Crystal & System & Method & Remark & Result \\
\hline
Si (silicon) & Fe$_\text{i}$–Ga$_\text{Si}$ pair, charge 0, spin 3/2, about C3v symmetry, nucleus: Si with 4 Si at 2.35 to 2.36 Å, 4.58 Å from the atom with the most spin, mean of 3 alike & DD-PBE0 on HSE06 geometries & - & local spin population from Voronoi analysis 0.005 electrons \\
5-layer stack of WS2 in AbA BcB CbC AcA CbC stacking & sites lettered from the bottom, anions in capitals & HSE06 on r2SCAN+rVV10 geometries & not checked against measurements & CBM energy at the K point referenced to the top-surface vacuum level -3.852 eV; proportion of the conduction-band-edge state localised in layer 1 from the bottom 0.00 %; proportion of the conduction-band-edge state localised in layer 2 from the bottom 0.00 %; proportion of the conduction-band-edge state localised in layer 3 from the bottom 0.00 %; proportion of the conduction-band-edge state localised in layer 4 from the bottom 100 %; proportion of the conduction-band-edge state localised in layer 5 from the bottom 0.00 % \\